Task: estimate the PBE+D3(BJ) result for cubic CuSe (Fm-3m, No. 225).
Answer: electronic density of states near the Fermi level (within about 0.2 eV) 0.505 states/eV per atom, Fermi velocity averaged over the Fermi surface 8.414 10⁵ m/s and ΔE (vs. P63/mmc phase) -9.60 meV/atom

Q: What does DFT-PBEsol give for orthorhombic Th3Cd5 (Cmcm, No. 63)?
A: The electronic density of states near the Fermi level (within about 0.4 eV) is 0.956 states/eV per atom.